Calculated properties

Calculations on Mo(NH)I* → Mo(NH)* + I* on the Mo/N-terminated β-Mo2N(001) surface with RPBE//rev-vdW-DF2 (remark: this method puts whole depositions too far uphill; the program warned about an electronic state) yield a reaction energy (each species adsorbed separately) of 0.46 eV.
Calculations on Al–ligand bond scission in Al(CH3CH(CH2)CH3)Cl* yielding AlCl* and CH3CH(CH2)CH3* on the Al/Sc-terminated (111) surface of Al3Sc with rev-vdW-DF2 (remark: this method puts whole depositions too far uphill) yield a reaction energy (each species adsorbed separately) of 0.42 eV.
Calculations on the ligand transfer F* + AlCl(CH3)2 → CH3* + AlFCl(CH3), which hands CH3 to a top Ga atom (originally bonded to 3 F and 2 O; already with 1 CH3 in place of as many F) on fluorinated β-Ga2O3(010), with 11.6 F per nm² (1.37 nm² cell) with rev-vdW-DF2//r2SCAN+rVV10 (remark: not checked against measurements; the ligand ends on another atom; the surface is metastable, as it has a lower form) yield a reaction energy (from the separated reactants to the separated products) of -1.33 eV.
Calculations on the reaction Mo(NMe2)4 → C8H23MoN4* + H* (by C-H scission; Mo(NMe2)4 = tetrakis(dimethylamido)molybdenum) at a full inhibitor layer of acetylacetone (enol) (bound by Hacac → C5H7O2* + ½ H2; 2.7 per nm²), less one molecule per cell, on clean W(110) (1.48 nm² cell) with rev-vdW-DF2//r2SCAN+rVV10 (remark: not checked against measurements) yield a reaction energy (from the separated reactants to the adsorbed products) of -1.38 eV.
With rev-vdW-DF2//r2SCAN+rVV10, we obtain for the reaction MoO2(acac)2 → C10H13MoO6* + H* (by C-H scission; MoO2(acac)2 = bis(acetylacetonato)dioxomolybdenum) at a full inhibitor layer of aniline (bound by aniline → C6H6N* + ½ H2; 2.6 per nm²) on clean Mo(110) (1.54 nm² cell) (remark: not checked against measurements; a product has no bond to the surface, and might desorb) a reaction energy (from the separated reactants to the adsorbed products) of -0.82 eV.
Calculations on *SiH3F → *SiH3 + *F on CoSi2(111) (Si-terminated) with r2SCAN+rVV10//rev-vdW-DF2 (remark: not checked against measurements) yield a reaction energy (each species adsorbed separately) of -0.82 eV.
Calculations on the reaction CHNH2* → NH2* + CH* on Ru(0001) with rev-vdW-DF2 (remark: not checked against measurements) yield a reaction energy (each species adsorbed separately) of -0.76 eV.
Calculations on bond cleavage in CHCHCHCCCH* yielding CHCHCHCC* and CH* on a hexagonal MoSi2(10-11) surface terminated by Si atoms with RPBE//rev-vdW-DF2 (remark: not checked against measurements) yield a reaction energy (each species adsorbed separately) of -0.12 eV.